beta-lead dioxide [P4<sub>2</sub>/mnm], Pb-site Sc, 1 in 8
functional: PBEsol
remark: doubtful
net spin magnetic moment per cell: 0.263 μB
largest local magnetic moment (spin contribution): 0.044 μB

C<sub>3</sub>N [Cmmm], N-site S, 25% S
functional: TASK
net spin magnetic moment per cell: 0.977 μB
largest local magnetic moment (spin contribution): 0.481 μB

indium antimonide [P3m1], In-site As, 1 in 18
functional: r²SCAN
net spin magnetic moment per cell: 0.002 μB
largest local magnetic moment (spin contribution): 0.000 μB

dolomite-type BaB<sub>2</sub>SnO<sub>6</sub>, Sn-site Bi, 1 in 4
functional: mBJ
net spin magnetic moment per cell: 1 μB
largest local magnetic moment (spin contribution): 0.146 μB